Co1 Ni3 Sn2 V2 (space group Pn$\bar{3}$m, no. 224) by MACE-MPA-0 (machine-learned potential) (remark: doubtful: the cell and its end members may not have kept one structure) => energy of mixing from VCo2Sn and VNi2Sn in the Fm-3m structure 8.056 meV/atom